Within DFT-PBEsol, Ga and Y co-doped wurtzite AlN (4.17% and 4.17% of cation sites, respectively) (0 GPa, Al₄₄Ga₂Y₂N₄₈ quasirandom supercell, single configuration) (remark: the same calculation in r2SCAN+rVV10 missed its lab check) is found to have an optical dielectric constant normal to the c-axis of 4.75 and an optical dielectric constant along the c-axis of 4.95.
The recoil ejection of SiBr from the surface of (111) face of silicon with Br at a coverage of 5.2 nm⁻² substituting for H in an original termination of one H per outermost atom (T = 0 K, supercell area 1.15 nm², outward normal recoil of the whole SiBr species, with its Si atom 2.23 Å deeper than the topmost atom and 3 Si–Si bonds to the surface) was studied in r2SCAN+rVV10 on r2SCAN geometries (remark: the same calculation in r2SCAN missed its lab check on differences between elements' cohesive energies), where its ΔE for removal of neutral SiBr to infinity (all atoms frozen) equals 6.46 eV.
A Ga atom occupying a Si lattice site (Ga_Si) in alpha-quartz O₂Si (charge 0, spin 1/2, about C1 symmetry, nucleus: O with 2 Si at 1.59 to 1.63 Å, 2.54 Å from the atom with the most spin) was studied in r2SCAN on HSE06 geometries (remark: HSE06, which gave the structure, may spread the hole too far), where its ¹⁷O C_Q equals -4.79 MHz and its Voronoi spin population of the atom equals 0.089 electrons.
an isolated neutral Fe–Y atom pair (lowest-lying state found, rV(r)/(Z_1Z_2) in atomic units) was studied in scalar-relativistic r2SCAN (remark: not checked against measurements), where its screening function φ(1.2 Å) equals 0.00272, its screening function φ(1.3 Å) equals 0.00162, its screening function φ(1.4 Å) equals 0.000889, its screening function φ(1.5 Å) equals 0.000419, its screening function φ(1.6 Å) equals 0.000139 and its screening function φ(1.8 Å) equals -0.000160.
Within HSE06 on r2SCAN geometries, an O atom (bonded to 2 In and 2 Zn at 2.01 to 2.22 Å) in amorphous In-Ga-Zn oxide (In:Ga:Zn = 1:1:4) (defect-free, quenched sample 1) (remark: such values missed their lab check; a learned potential made the glass) is found to have a NQCC C_Q for ¹⁷O of 2.32 MHz.
Within r2SCAN+rVV10, monoclinic (P21/c) ZrO2 with Y on 12.5% of the cation sites and compensating vacancies on 3.12% of the O sites, with the dopants clustered on neighbouring sites (stress-free, Zr28Y4O62 cell) is found to have a mean atomic charge of Y from Bader analysis of 2.23 e, a mean atomic charge of Zr from Bader analysis of 2.68 e and a mean atomic charge of O from Bader analysis of -1.35 e.
Within PBE0-D3(BJ)//ωB97X-D3(BJ), gaseous Pd(OAc) (name: (acetato)palladium) (remark: not checked against measurements; lacks the spin-orbit correction) is found to have a vertical ionization energy of 8.98 eV and a vertical electron affinity of 0.69 eV.
Within a collision-limit estimate on PBE0-D3(BJ), the gas-phase reaction AuCl(PH3) → AuCl + PH3 (remark: not checked against measurements) is found to have a log₁₀ of the upper-bound high-pressure-limit rate coefficient in s⁻¹ at 200 °C of -8.5, a log₁₀ of the upper-bound high-pressure-limit rate coefficient in s⁻¹ at 300 °C of -4.0 and a log₁₀ of the upper-bound high-pressure-limit rate coefficient in s⁻¹ at 400 °C of -0.8.